DFT results

Compound; Space group; Case; Theory; Remark; Surface formation energy [J m-2]
Sn2Ge3S2Se3; Cm; (010) surface, 7.9 Å film; hybrid DFT (HSE06); doubtful: it includes the strain energy of another functional's geometry; 0.0
Cu2GePd6; C2/m; (001) slab, 15.4 Å thick; DFT (PBEsol); -; 2.1
AgAlHg2Se4; I-42m; (100) slab, 15.0 Å thick; rMS-RPBEl; doubtful: it includes the strain energy of another functional's geometry; 0.1
Pd2Sc2Sn; P4/mbm; (100) slab, 15.0 Å thick; DFT (PBEsol); -; 1.5
Cu2O2Se2Sr2Zn; I4/mmm; (100) slab, 8.1 Å thick; r2SCAN+D3(BJ)-ATM; -; 1.0
pyrite-type LiO2; -; (001) slab, 9.6 Å thick; hybrid DFT (HSE06); doubtful: it includes the strain energy of another functional's geometry; -1.3
MnNi5; Cmmm; (010) slab, 5.2 Å thick; DFT (LDA); doubtful: it includes the strain energy of another functional's geometry; 3.0
TiRhZn; P-3m1; (11-20) surface, 6.5 Å film; DFT (r2SCAN); -; 1.8
CuBiSF2; Cmcm; (110) surface, 7.3 Å film; PET-OMAD-S (machine-learned potential); -; 0.3
LaO4Sb; C2/c; (001) slab, 6.1 Å thick; optB88-vdW; doubtful: it includes the strain energy of another functional's geometry; 1.3
ScAgF4; P21/c; (010) surface, 10.3 Å film; DFT (r2SCAN); doubtful: it includes the strain energy of another functional's geometry; 0.7
Y4AgAl3; P4/mmm; (110) surface, 12.6 Å film; r2SCAN+SOC; doubtful: it includes the strain energy of another functional's geometry; 1.1
Hf2Zn2Ga; Cmmm; (110) surface, 12.0 Å film; DFT (r2SCAN); -; 2.2
Cl6IrNaRb2; P-3m1; (11-20) slab, 7.0 Å thick; hybrid DFT (HSE06); -; 0.1
TaPd3; Pmmn; (100) surface, 9.1 Å film; rev-vdW-DF2; doubtful: it includes the strain energy of another functional's geometry; 2.1
AuAlS2; P2/c; (110) surface, 15.7 Å film; DFT (r2SCAN); -; 0.6
Sc3SeSi; P21/m; (001) slab, 15.1 Å thick; DFT (r2SCAN); -; 0.9
BaF6V; R-3m; (11-20) slab, 11.1 Å thick; hybrid DFT (HSE06); -; 0.2
BiIn3Se; P21/m; (100) slab, 19.5 Å thick; PET-MAD-S 1.6 (machine-learned potential); -; 0.5
Au3Ca2Pd2; C2/m; (001) slab, 12.8 Å thick; hybrid DFT (HSE06); doubtful: it includes the strain energy of another functional's geometry; 1.0
NaGeP; P63mc; (10-10) surface, 12.5 Å film; DFT (r2SCAN); -; 0.9
La2NiY; P4mm; (110) slab, 9.8 Å thick; SOGGA; doubtful: it includes the strain energy of another functional's geometry; 0.9
HfMoSi4; P4/mmm; (110) slab, 9.1 Å thick; hybrid DFT (HSE06); doubtful: it includes the strain energy of another functional's geometry; 1.9
Au3Pd2Sn2; C2/m; (010) slab, 8.7 Å thick; DFT (r2SCAN); -; 1.0